## AlN(10-10) clean surface, neutral As atom on N's site, cell cross-section 1.23 nm² parallel to the surface
HSE06-D3(BJ)//r2SCAN+rVV10 results
remark: r2SCAN+rVV10 missed its lab check; includes a rearrangement of the surface
E(layer 3) − E(layer 6): -0.51 eV